DFT results

[GGA-PBE] NaSnP [P63mc], +1% biaxial strain in the (10-10) plane: cell volume per atom = 26.6 Å³ per atom